First-principles data

compound & space group & case & functional & remark & result \\
\hline
Y3CoAl3Si2 & P-62m & +1.5% shear strain between [0001] and [1-100] & HSE06 hybrid DFT & - & mean density of states in a window of roughly ±0.2 eV centred on E_F 0.188 states/eV per atom; strain energy per atom 1.427 meV per atom; σ_shear 1.634 GPa \\
La₄O₃ & I4/mmm & +1% biaxial strain in (001), no Poisson relaxation & DFT (PBEsol) & - & mean density of states in a window of roughly ±0.2 eV centred on E_F 0.716 states/eV per atom; strain energy per atom 3.103 meV per atom; average in-plane stress (tensile positive) 2.446 GPa \\
Fe₆PtNi & Fm3̄m & +2.25% equibiaxial strain in (110) & BEEF-vdW & - & mean density of states in a window of roughly ±0.2 eV centred on E_F 1.044 states/eV per atom; spin polarisation near the Fermi level -64.96 %; highest spin magnetic moment among all atomic sites 2.634 μB \\
Ru₂NiAl₃ & P4/mmm & uniaxial strain ∥ [001]: +0.8% & LAK & - & mean density of states in a window of roughly ±0.2 eV centred on E_F 0.504 states/eV per atom \\
Cr2N & I41/amd & - & r2SCAN+rVV10 & - & mean density of states in a window of roughly ±0.2 eV centred on E_F 0.968 states/eV per atom; relative total energy (P3̄1m phase taken as zero) 64.77 meV per atom \\
delafossite PdCoO₂ & - & uniaxial strain ∥ [0001]: +1% & DFT (PBEsol) & - & mean density of states in a window of roughly ±0.2 eV centred on E_F 0.180 states/eV per atom; mean Fermi velocity ⟨v_F⟩ 4.808 10⁵ m/s; strain energy per atom 1.390 meV per atom; uniaxial tensile stress (negative in compression) 4.663 GPa \\
D019 Ti3Sn & P63/mmc & +0.75% uniaxial strain along [0001] & DFT-LDA & doubtful: the average over energy may be far from the value at the Fermi level itself, and can even change the other way & mean density of states in a window of roughly ±0.2 eV centred on E_F 1.141 states/eV per atom \\
Pd₃Au₂AgPb₂ & Amm2 & - & MS-B86bl & - & mean density of states in a window of roughly ±0.2 eV centred on E_F 0.501 states/eV per atom \\
V4GaGeC2 & P-6m2 & - & AM05 & - & mean density of states in a window of roughly ±0.2 eV centred on E_F 0.540 states/eV per atom \\
Sc₅Ag₄Cd & P4/mmm & constrained to the Sc₅Ag₄In lattice & MS2 & - & mean density of states in a window of roughly ±0.2 eV centred on E_F 0.761 states/eV per atom \\
Cr₂W₅ & C2/m & -2.4% equibiaxial strain in (010) & r2SCAN meta-GGA & - & mean density of states in a window of roughly ±0.2 eV centred on E_F 0.488 states/eV per atom; strain energy per atom 32.65 meV per atom; average in-plane stress (tensile positive) -14.99 GPa \\
Ti₄N₃ & I4/mmm & at 5 GPa & r2SCAN meta-GGA & - & mean density of states in a window of roughly ±0.2 eV centred on E_F 0.519 states/eV per atom \\
hcp elemental ruthenium & - & uniaxial strain ∥ [112̄0]: -0.75% & DFT-LDA & - & mean density of states in a window of roughly ±0.2 eV centred on E_F 0.769 states/eV per atom; mean Fermi velocity ⟨v_F⟩ 6.789 10⁵ m/s; strain energy per atom 1.598 meV per atom; uniaxial tensile stress (negative in compression) -4.409 GPa \\
nickel diselenide (NiSe₂) & P6₃/mmc & - & HSE06 hybrid DFT & - & mean density of states in a window of roughly ±0.2 eV centred on E_F 0.376 states/eV per atom \\
CaFeIrGe₂ & I4̄m2 & +1.5% biaxial strain in (100), no Poisson relaxation & DFT (PBEsol) & - & mean density of states in a window of roughly ±0.2 eV centred on E_F 0.724 states/eV per atom; spin polarisation near the Fermi level -54.53 %; highest spin magnetic moment among all atomic sites 0.964 μB; strain energy per atom 6.140 meV per atom; average in-plane stress (tensile positive) 3.721 GPa \\
Pb₃Ge₂Sn & I4̄m2 & -1.5% equibiaxial strain in (001) & r2SCAN meta-GGA & - & mean density of states in a window of roughly ±0.2 eV centred on E_F 0.237 states/eV per atom; strain energy per atom 2.784 meV per atom; average in-plane stress (tensile positive) -0.732 GPa \\